Simulation summary

formula  symmetry  case  method  result  observed
orthorhombic germanium diselenide  Ibam  -  PBE+D3(BJ)  a-axis lattice constant 6.058 angstrom; unit cell dimension b 9.070 angstrom; lattice constant c 6.137 angstrom; ρ 4.542 g/cm³; average nearest-neighbor distance ⟨dNN⟩ 2.394 angstrom; average distance from Se to its 2 nearest neighbors 2.394 angstrom  GeSe2 (amorphous): density = 4.16 g/cm³ (293 K)
InGaAl2O6  R3  Ge substituting for Al (site 2 of 2), 1 in 8  MACE-MPA-0 (machine-learned potential)  ΔE_sub 4.1 eV  -